DFT results

PBEsol predicts that Hf5Ga2C3 [R-3m] has a lowest zone-center optical phonon frequency (negative if imaginary) of 47.81 cm^-1.
PET-MAD-S 1.6 (machine-learned potential) predicts that ScPt2Zn [I4/mmm] has a lowest zone-center optical phonon frequency (negative if imaginary) of 94.18 cm^-1.
r2SCAN gives In2GaAlP4 [Pm] (-3% uniaxial deformation along [010]) a lowest zone-center optical phonon frequency (negative if imaginary) of 54.22 cm^-1.
PBEsol gives La2Pd2PBiO2 [P4mm] (at 10 GPa) a lowest zone-center optical phonon frequency (negative if imaginary) of 60.76 cm^-1.
PET-OMat-S+D3(BJ) (machine-learned potential) predicts that KBaBi [F-43m] has a lowest zone-center optical phonon frequency (negative if imaginary) of 81.76 cm^-1, a lattice thermal conductivity at 300 K, averaged over x, y and z of 2.675 W m⁻¹ K⁻¹ and an average κL at 300 K (isotopically pure) of 2.679 W m⁻¹ K⁻¹.
PBEsol gives Sc3SnTe2 [Immm] a lowest zone-center optical phonon frequency (negative if imaginary) of 56.82 cm^-1.
PET-OMAD-S (machine-learned potential) gives RuRh3Pt4 [P4/mmm] a lowest zone-center optical phonon frequency (negative if imaginary) of 89.02 cm^-1.
PBEsol gives Li2TaBiO6 [R3] a lowest zone-center optical phonon frequency (negative if imaginary) of 155.5 cm^-1, an average ε∞ of 6.093, a n_avg (long-wavelength limit, mean over directions) of 2.468 and a signed birefringence (nε − nω) of 0.114.
PBEsol gives Pd2Cu2InSn [I4mm] ((110) in-plane biaxial strain of +1.6%) a lowest zone-center optical phonon frequency (negative if imaginary) of 72.32 cm^-1.
rVV10 gives LiI [P-3m1] (+1% uniaxial strain along [1-100]) a lowest zone-center optical phonon frequency (negative if imaginary) of 45.13 cm^-1.
PBEsol gives YNi3ZnAl [P2/m] a lowest zone-center optical phonon frequency (negative if imaginary) of 90.53 cm^-1, a λep of 0.266 and an electron mean free path λ (300 K) of 8.527 nm.
r2SCAN gives D022 VNi3 [I4/mmm] (+1.6% uniaxial deformation along [001]) a lowest zone-center optical phonon frequency (negative if imaginary) of 209.2 cm^-1.
PBEsol gives In2GaAlAs4 [Cm] (on the lattice of In2GaAlSb4) a lowest zone-center optical phonon frequency (negative if imaginary) of 55.40 cm^-1.
r2SCAN predicts that ZnZrIrNi [F-43m] has a lowest zone-center optical phonon frequency (negative if imaginary) of 135.0 cm^-1.
HISS gives Ca2CuNiGe2 [P-4m2] a lowest zone-center optical phonon frequency (negative if imaginary) of 62.92 cm^-1.
HSE12s predicts that TaPt [Cmcm] has a lowest zone-center optical phonon frequency (negative if imaginary) of 88.06 cm^-1.
PBEsol predicts that ordered Sn0.2Ge0.1Si0.7 [Imm2] has a lowest zone-center optical phonon frequency (negative if imaginary) of 52.58 cm^-1, a lattice thermal conductivity at 300 K, averaged over x, y and z of 27.27 W m⁻¹ K⁻¹ and an average κL at 300 K (isotopically pure) of 29.46 W m⁻¹ K⁻¹.
PBEsol gives RuNiGe [P4/nmm] a lowest zone-center optical phonon frequency (negative if imaginary) of 93.28 cm^-1.
PBEsol predicts that HfZrTi2Ni4Ge4 [Pm] ([010]–[001] shear strain: +3.38%) has a lowest zone-center optical phonon frequency (negative if imaginary) of 111.2 cm^-1.
PBEsol predicts that Sc2RuNi [P4/mmm] (P = 5 GPa) has a lowest zone-center optical phonon frequency (negative if imaginary) of 151.6 cm^-1.
HSE06 predicts that TaVNi6 [Cmmm] has a lowest zone-center optical phonon frequency (negative if imaginary) of 116.6 cm^-1.
r2SCAN+D3(BJ) predicts that BiGaO3 [R-3] has a lowest zone-center optical phonon frequency (negative if imaginary) of 104.6 cm^-1.
r2SCAN+rVV10 gives Ge3S5Se [Cm] (+1% biaxial strain in the (001) plane) a lowest zone-center optical phonon frequency (negative if imaginary) of 75.71 cm^-1.
PBEsol gives HfZr2Ag [P4/mmm] a lowest zone-center optical phonon frequency (negative if imaginary) of 84.42 cm^-1, a phonon-induced electrical resistivity parallel to the basal plane at 300 K of 28.52 uOhm cm, a c-axis resistivity due to electron-phonon scattering at 300 K of 47.70 uOhm cm, a λep of 0.359 and an electron mean free path λ (300 K) of 5.707 nm.